1. defect complex of an oxygen vacancy and an added nitrogen atom near the a-SiO<sub>2</sub>/a-InGaZnO<sub>4</sub> heterointerface (model 2), 0.5 Å into the a-SiO<sub>2</sub> from interface 2: r2SCAN (remark: one site in one model; includes a wider rearrangement of the stack; the same calculation in HSE06 missed its lab check) (+3/+2) charge transition level above the VBM of amorphous InGaZnO<sub>4</sub> 0.55 eV, (0/-1) charge transition level above the VBM of amorphous InGaZnO<sub>4</sub> 1.48 eV
2. V_O + 2 H near the a-Al<sub>2</sub>O<sub>3</sub>/a-InGaZnO<sub>4</sub> interface, 6.6 Å into the a-InGaZnO<sub>4</sub> from interface 2: HISS (remark: one site in one model; the glass itself may hold the carrier; the passivant doesn't stay bonded at the defect; a nearby site is lower; a lower state of another sort isn't counted; includes a wider rearrangement of the stack; an unsure charge correction; the same calculation in HSE06 missed its lab check) (+4/+2) charge transition level above the VBM of amorphous InGaZnO<sub>4</sub> 2.99 eV